AlGaP2 [P-4m2] by r²SCAN+D3(BJ) → volume 20 Å³/atom